First-principles data

amorphous HfO2 with 6.7 OH/nm², reaction Hf(NMe2)4 → HfC8H24N4(H)* (in which the surface's O-H bond parts, with what it took from the surface in brackets; Hf(NMe2)4 = tetrakis(dimethylamido)hafnium) at a full inhibitor layer of 1,2-ethanedithiol (bound by ethanedithiol + OH* → C2H5S2* + H2O; 3.3 per nm²), in-plane cell area 1.19 nm² by HSE06-D3(BJ)//r2SCAN+rVV10 (remark: not checked against measurements; one patch of a glass that a learned potential made; other bonds change too) => reaction energy to the adsorbed products, relative to the separated reactants -1.36 eV
clean (0001) facet of Ru, reaction Cu(hfac)2 → Cu(hfac)* + hfac* (Cu(hfac)2 = bis(hexafluoroacetylacetonato)copper) at a full inhibitor layer of aniline (bound by aniline → C6H6N* + ½ H2; 1.9 per nm²), less one molecule per cell,, in-plane cell area 1.57 nm² by r2SCAN+rVV10 (remark: not checked against measurements) => reaction energy to the adsorbed products, relative to the separated reactants -4.34 eV
amorphous SiO2 dried to 1.4 free OH per nm², with strained Si atoms exposed, reaction [C6H5N]H* + Hf(NMe2)4 → [C6H5N]Hf(NMe2)3* + HNMe2 (Hf(NMe2)4 = tetrakis(dimethylamido)hafnium) at a full inhibitor layer of aniline (bound by aniline → C6H6N* + H*; 1.4 per nm²), in-plane cell area 1.45 nm² by rev-vdW-DF2//r2SCAN+rVV10 (remark: not checked against measurements; one patch of a glass that a learned potential made; the slab has a lower form) => reaction energy to the adsorbed products, relative to the separated reactants -1.18 eV, overall reaction energy, separated reactants to separated products -0.49 eV
pristine (100) surface of TiN, reaction MoO2Cl2 → MoO2Cl* + Cl* at a full inhibitor layer of 1,2-ethanedithiol (bound by ethanedithiol → C2H5S2* + ½ H2; 3.4 per nm²), in-plane cell area 1.78 nm² by rev-vdW-DF2//r2SCAN+rVV10 (remark: not checked against measurements; the inhibitors move aside, over an unknown barrier; the reference layer relaxed to a lower form) => reaction energy to the adsorbed products, relative to the separated reactants -0.90 eV
clean (111) facet of Cu, reaction [C6H6N]* + Ru(EtCp)(dmpd) → dmpd* + [C6H6N]Ru(EtCp) (Ru(EtCp)(dmpd) = (2,4-dimethylpentadienyl)(ethylcyclopentadienyl)ruthenium) at a full inhibitor layer of aniline (bound by aniline → C6H6N* + ½ H2; 5.4 per nm²), less one molecule per cell,, in-plane cell area 1.48 nm² by optB88-vdW//r2SCAN+rVV10 (remark: not checked against measurements; a surface atom is drawn up, over an unknown barrier) => overall reaction energy, separated reactants to separated products 3.83 eV
bare W(110), reaction [C4H9S]* + SiH2I2 → I* + [C4H9S]SiH2I at a full inhibitor layer of butanethiol (bound by BuSH → C4H9S* + ½ H2; 6.1 per nm²), 1.48 nm² cell by optB88-vdW//r2SCAN+rVV10 (remark: not checked against measurements) => overall reaction energy, separated reactants to separated products 0.43 eV